Calculated properties

## orthorhombic Zr4HfN6 (space group Cmcm, No. 63), C as a dilute alloying solute
r²SCAN results
ΔH_sol(C on N site): 0.81 eV
ΔH_sol(C on N site) at saturation: 0.81 eV
ΔV per C-for-N substitution: 2.8 Å^3

## monoclinic Ti5MgN6 (space group C2/m, No. 12), C as a dilute alloying solute
r²SCAN results
ΔH_sol(C on N site): -0.50 eV
ΔH_sol(C on N site) at saturation: 0.27 eV
ΔV per C-for-N substitution: 1.6 Å^3